Simulation summary

1. Fe2Si (P-3m1): BEEF-vdW average DOS within approximately ±0.4 eV of the Fermi level 0.670 states/eV per atom, spin polarization near the Fermi level 25.15 %, maximum local spin moment 2.590 Bohr magnetons